Ba2GdAg5Se6 (C2/m) by r2SCAN+rVV10 -> electron effective mass 0.76 electron masses
Ca2Ru2O7 (Fd-3m) by r2SCAN -> electron effective mass 1.30 electron masses
LaSiP3 (Pna21) by r2SCAN -> electron effective mass 0.76 electron masses
SnPTe3 (Pc) by r2SCAN+rVV10 -> electron effective mass 0.63 electron masses